Computed values

formula & symmetry & system & functional & remark & result \\
\hline
Mg4ZrSnO8 (magnesium zirconium tin oxide) & P2/m, no. 10 & - & r2SCAN+D3(BJ) & - & mean electronic dielectric constant ε∞ 3.446; n∞ (orientational average) 1.856 \\
PdAuIn2 & P4/mmm & - & HSE06 & doubtful: it includes the strain energy of another functional's geometry & heat of formation -0.41 eV atom⁻¹ \\
Zn-Al compound Zn2Al & I4/mmm, no. 139 & - & vdW-DF3-opt2 & without LO-TO splitting & highest Γ-point phonon frequency 328 cm^-1 \\
Pd-Sn compound PdSn & P6_3/mmc, no. 194 & - & PBEsol+DMFT & - & largest lasting magnetic moment of any d shell in the paramagnetic regime 0.017 μ_B; largest instantaneous d-shell moment m_inst 0.710 μ_B; effective mass enhancement 1.016 \\
Zn-Sc-Hf compound ZnSc2Hf & P4/mmm, no. 123 & - & HSE06 & - & computed band-gap energy 0.00 eV \\
arsenopyrite-type iridium pernitride & - & +1.5% uniaxial strain along [100], other dimensions held & PBEsol & - & strain energy 4.923 meV/atom; stress along the uniaxial loading direction (positive for tension) 11.41 GPa \\
InGa2Al3As6 (indium gallium aluminum arsenide) & P3m1, no. 156 & - & r²SCAN & - & heat of formation -0.51 eV atom⁻¹ \\
V2WC2 (vanadium tungsten carbide) & R3m, no. 160 & - & rVV10 & - & near-Fermi-level density of states (DOS, window half-width ≈ 0.2 eV) 0.680 states/eV per atom \\
MoSiGe & P3_212, no. 153 & - & HISS & - & electron effective mass m* 0.45 m_e \\
Cd-Cu compound CdCu & P4/mmm, no. 123 & - & N12 & - & average volume per atom 15.9 Å^3/atom \\
AgPdO2 (silver palladium oxide) & Pmmm, no. 47 & - & PBEsol & - & density 7.638 g cm⁻³; mean NN distance 2.036 Å; length of lattice vector a 2.988 Å; unit cell dimension b 3.335 Å; c-axis lattice parameter 5.374 Å; mean distance d_avg of the 4 nearest atoms from the Pd site 1.996 Å \\
Sn7Si & R3m & +1.5% biaxial strain in the (11-20) plane & r²SCAN & - & length of lattice vector a 4.589 Å; c-axis lattice parameter 45.28 Å; density 5.247 g cm⁻³; mean NN distance 2.764 Å; shortest bond length from Si to its first coordination sphere 2.633 Å; longest Si–X distance (X = first-shell neighbor) 2.768 Å \\